Computed values

crystal	space group	system	method	remark	result
Os	P63/mmc	slip by 1/3[-12-10] on (10-11)	r2SCAN	not checked against measurements	unstable stacking-fault energy, relaxed only along the normal 2219 mJ/m²; fraction of the full slip at which the generalized stacking fault energy peaks, relaxed only along the normal 0.5; theoretical shear strength from the maximum slope of the γ-surface slip path, with relaxation only perpendicular to the slip plane 29.93 GPa
HfC	Fm-3m	1/2[1-10](110) slip	RPBE on r2SCAN geometries	not checked against measurements	unstable stacking-fault energy, relaxed only along the normal 2121 mJ/m²
ZnSe	F-43m	slip by 1/2[1-10] on (111), in the glide set	PBEsol on r2SCAN geometries	not checked against measurements	unstable stacking energy, atoms relaxed laterally as well as along the fault normal 750 mJ/m²
BP	F-43m	1/6[11-2](111) slip, in the glide set, beside an intrinsic fault, as in twinning	r2SCAN	not checked against measurements	unstable stacking fault energy γ_usf relative to the perfect crystal, relaxed only along the fault normal 2930 mJ/m²; fraction of the full slip at which the generalized stacking fault energy peaks, relaxed only along the normal 0.5; theoretical shear strength from the maximum slope of the γ-surface slip path, with relaxation only perpendicular to the slip plane 52.66 GPa; generalized stacking fault energy (GSFE) at the end of the slip path, referenced to the perfect crystal, relaxed only normal to the fault plane 44.9 mJ/m²
AlRu	Pm-3m	1/2[1-11](110) slip, under 2% tensile biaxial strain in the plane	PBEsol on r2SCAN geometries	not checked against measurements	unstable stacking energy, atoms relaxed laterally as well as along the fault normal 982 mJ/m²
CaF2	Fm-3m	1/2[1-10](111) slip, between atomic planes 1.57 Å apart	LDA on r2SCAN geometries	not checked against measurements	unstable stacking-fault energy, relaxed only along the normal 1089 mJ/m²
GaN	P63mc	1/3[-12-10](10-10) slip, between atomic planes 0.92 Å apart, between its closer planes	HSE06 on r2SCAN geometries	not checked against measurements	unstable stacking-fault energy, relaxed only along the normal 3156 mJ/m²
PtSi	Pnma	shear displacement by [010] across the (101) plane, between atomic planes 1.53 Å apart, axes b < a < c	RPBE on r2SCAN geometries	not checked against measurements	unstable stacking energy, atoms relaxed laterally as well as along the fault normal 532 mJ/m²
CoSi2	Fm-3m	shear displacement by [100] across the (001) plane, between atomic planes 1.29 Å apart, under 3% compressive strain along the plane's normal, counting the work against that constant stress	PBEsol on r2SCAN geometries	not checked against measurements	unstable stacking-fault energy, relaxed only along the normal 2282 mJ/m²
GaSb	F-43m	1/2[1-10](111) slip, in the glide set	LDA on r2SCAN geometries	not checked against measurements	unstable stacking energy, atoms relaxed laterally as well as along the fault normal 1111 mJ/m²
Ru	P63/mmc	1/3[-12-10](10-11) slip	PBEsol on r2SCAN geometries	not checked against measurements	unstable stacking energy, atoms relaxed laterally as well as along the fault normal 1631 mJ/m²
CoSi	P213	shear displacement by [110] across the (001) plane, between atomic planes 1.28 Å apart	PBEsol on r2SCAN geometries	not checked against measurements	unstable stacking-fault energy, relaxed only along the normal 2913 mJ/m²